Compound; Symmetry; Case; Theory; Remark; Result
marcasite-type ruthenium diantimonide; -; (100) face, 6.0 Å film; PBE; -; "average nearest-neighbor distance 2.562 Å; slab thickness d between the centres of the outermost atoms 5.216 Å; minimum distance between any two atoms 2.560 Å"
hexagonal N5Nb3Ta2; P-6m2; neutral vacancy on the niobium sublattice (site 1 of 2), 40-atom cell, from the pure elements; PBEsol; -; defect formation enthalpy ΔH_f 4.02 eV
cubic CdHg3Te4; P-43m; -; PBE; -; cell volume per atom 36.7 Å3/atom
monoclinic Al2As4In3P; Cm; (010) face, 8.4 Å film; PBE; -; E_vac − E_VBM 5.18 eV
Cd4TeSSe2; Cm; -; r²SCAN; -; "ρ 5.397 g/cm3; average nearest-neighbor distance 2.629 Å; a-axis length 16.14 Å; unit cell dimension b 4.377 Å; lattice constant c 7.558 Å; lattice angle β of the conventional cell 117.9 deg"
hexagonal NbSe2 (niobium diselenide); P6_3/mmc; neutral vacancy on the selenium sublattice, 24-atom cell; revTPSS; doubtful; electronic density of states near the Fermi level (within about 0.4 eV) 0.551 states/eV per atom
orthorhombic GeSi9; Imm2; neutral native germanium interstitial, 30-atom cell; GFN1-xTB (tight binding); -; theoretical HOMO-LUMO gap 0.000 eV
trigonal AgCl2Li; P3m1; neutral vacancy on the lithium sublattice, 36-atom cell; PBE; -; "theoretical largest energy gap near the Fermi level 2.514 eV; theoretical HOMO-LUMO gap 0.000 eV"